crystal; symmetry; system; functional; remark; result
amorphous InZnO_x (In/Zn = 1/2); -; "Zn atom (bonded to 5 O; to 4 O without the defect; 2.55 Å from the defect) at an O vacancy (charge 0; the missing O was bonded to 2 In and 2 Zn; nearest metals In at 1.8 Å, Zn at 1.8 Å, Zn at 2.5 Å, In at 2.7 Å and Zn at 3.1 Å)"; LAK on r²SCAN geometries; "such values missed their lab check; a learned potential made the glass"; C_Q(⁶⁷Zn) -25.5 MHz
H-terminated diamond(111), one H per top-layer C atom; -; etch step (*C)3CH + H(g) → (*C)2CH2 + *C• (H• breaking the C-C back bond), 0.88 nm² surface cell; transition-state theory on HSE06-D3(BJ)//r²SCAN+rVV10 with a ωB97M-V cluster correction; "r2SCAN+rVV10 missed its lab check on barriers; a lower path may exist; semilocal DFT tends to lower or remove radicals' barriers"; "decadic logarithm of the barrier-crossing frequency per vacant site in s⁻¹ from the gas at 1 Torr and 25 °C -36.4; decadic logarithm of the barrier-crossing frequency per vacant site in s⁻¹ from the gas at 1 Torr and 250 °C -18.7; decadic logarithm of the barrier-crossing frequency per vacant site in s⁻¹ from the gas at 1 Torr and 600 °C -9.3"
Ga7AlAs8; F-43m; Pb on Al's site, an ordered alloy; r²SCAN with HSE06 band edges; this method missed its lab check on levels; "zero-phonon line energy E_ZPL for capture of a hole by the defect with charge 0 1.32 eV; E_rel (h⁺ capture at q = 0) 0.14 eV; average vibrational quantum for hole capture by a center of charge 0 24 meV; lower bound to the Huang-Rhys S factor for hole capture at a centre in charge state 0 5.8; classical hole capture barrier (q = 0) 2.43 eV; photoluminescence linewidth at 300 K for recombination of a valence-band hole with the defect in charge state 0 0.21 eV"
bare tetragonal SrTiO3(001), TiO2-ended; -; ordered monolayer of the thiol C6H6S (R-SH → RS* + H*, R = phenyl, H* on a surface anion), 2.2 molecules/nm², 2 per cell; rev-vdW-DF2; "this kind of calculation missed its lab check; such tilts were far too large"; tail tilt ⟨θ⟩ from the surface normal 80 °
ZrCp(NMe2)3 adsorbed on bare hexagonal La2O3(0001); -; molecular adsorbate, areal density 0.83 nm⁻²; r²SCAN+rVV10; -; "distortion energy of the surface on adsorption 0.60 eV; E(adsorbate in adsorbed geometry) − E(relaxed free adsorbate) 1.55 eV; interaction energy (E_int) of the distorted fragments, adsorbate and surface -4.49 eV; E_ads,nl (nonlocal dispersion part of the adsorption energy) -1.07 eV"
thermal atomic layer deposition of nickel on Ni(111) from allyl(cyclopentadienyl)nickel and then HCOOH; -; doses: 10 Pa for 2 s then 100 Pa for 10 s, with 5 s purges; a mean-field microkinetic model on optB88-vdW//rev-vdW-DF2 (worse than guessing on published processes); "this model missed its lab check; the model has no sink for the precursor's carbon, so any that stays limits growth; no sign that the precursor is stable"; upper edge of the ALD window within the scanned range of 50 to 400 °C 400 °C
amorphous InZnO_x (In/Zn = 2/1); -; "In atom (bonded to 5 O; 2.87 Å from the defect) at interstitial H (charge +1; as a hydroxyl; nearest metals Zn at 2.4 Å, Zn at 2.6 Å, In at 2.7 Å, In at 2.9 Å and In at 2.9 Å)"; r²SCAN; "such values missed their lab check, which had only other elements; a learned potential made the glass"; "¹¹⁵In quadrupolar coupling constant C_Q -103 MHz; η_Q 0.14"
clean (110)-oriented In0.5Ga0.5As surface; -; "Ga atom (in C2H6Ga; bonded to 2 C, and to As of the surface) of reacted GaMe3 (split into C2H6Ga (on As) and CH3 (on Ga)), θ = 0.69 nm⁻²"; r²SCAN ΔSCF on r²SCAN+rVV10 geometries; "its lab check passed, but had no case like this; the alloy is an ordered stand-in; other products may be lower"; "Ga 2p3/2 core-level shift with respect to the substrate line 0.49 eV; initial-state contribution to the Ga 2p3/2 core-level shift relative to the substrate peak -0.12 eV; Ga 2p3/2 core-level shift from the substrate line (final-state part only) 0.61 eV"